| crystal | space group | system | method | formation energy from the elements [eV per atom] |
|---|---|---|---|---|
| CuAgAl2S2Te2 | #5 | P1 atomic arrangement with 50% mixed pairs | r²SCAN | -0.6 |